ZnEt2 adsorbed on zinc-blende ZnS(110), with one H2S for each top Zn, a third of them split into SH and H, coverage 0.82 per nm², intact | r2SCAN+rVV10 | shortest non-bonded adsorbate Zn to surface S distance 3.02 Å | maximum change in Zn–C bond length upon adsorption 0.019 Å